First-principles data

| compound | space group | case | functional | As-H-Zn angle [°] |
|---|---|---|---|---|
| zinc blende GaAs | F-43m, no. 216 | Zn_{Ga}-H_{i}, charge 0, C3v symmetry, atom: the defect's H, with 1 As and 1 Zn as neighbours | r²SCAN | 179 |